At the DFT-PBEsol level, monoclinic TaZrS$_{4}$ (space group No. 10) (remark: doubtful: it includes the strain energy of another functional's geometry) shows a heat of formation of -1.3 eV per atom.
According to HSE06@PBE, an atomically thin sheet of rhombohedral WSTe (space group No. 160) (2 monolayers) has a computed minimum vertical band gap of 1.069 eV.
At the DFT-r2SCAN level, a (010)-oriented surface of lautite (CuAsS) (space group No. 62) (7.7 Å thick) (remark: doubtful: it includes the strain energy of another functional's geometry) shows a specific surface energy of 0.5 J m⁻².
According to DFT-PBEsol, the neutral P vacancy in orthorhombic AlP (space group No. 44) (32-atom supercell at -1% (110) epitaxial strain) has a net spin magnetization integrated over the cell of 0.998 μB and a maximum site-projected spin moment of 0.066 μB.
At the DFT-PBEsol level, P substituting for V in MgVCrO4 (space group Imma) (1 in 4) shows a computed energy gap between occupied and unoccupied states of 0.000 eV.
At the rVV10 level, an atomically thin sheet of tetragonal PbO (space group No. 129) (number of layers: 1) shows an energy of cleavage of 0.4 J m⁻².
At the MACE-MPA-0 (machine-learned potential) level, Co2IrAl3 (space group P-3m1) shows a heat of formation of -0.7 eV per atom.
According to PBE+D3(BJ), an atomically thin sheet of rhombohedral GeScSbSe$_{4}$ (space group No. 160) (number of layers: 1) (remark: doubtful) has an electron affinity (EA) of 4.8 eV.
At the DFT (LDA) level, the hexagonal ScCu$_{2}$N$_{2}$I (11-20) surface (space group No. 187) (6.5 Å thick) shows a near-Fermi-level density of states (DOS, window half-width ≈ 0.2 eV) of 0.678 states/eV per atom.
At the DFT-PBEsol level, Ta2CuS4 (space group P3m1) (remark: doubtful) shows a near-Fermi-level density of states (DOS, window half-width ≈ 0.4 eV) of 0.337 states/eV per atom.
According to PBE0@PBE, an atomically thin sheet of orthorhombic GaTeCl (space group No. 58) (number of layers: 1) has an electron affinity (EA) of 3.6 eV.
At the HSE06@PBE level, the monoclinic MgCd$_{2}$SeTe$_{2}$ (010) surface (space group No. 8) (9.0 Å thick) shows a VBM depth below vacuum of 6.1 eV.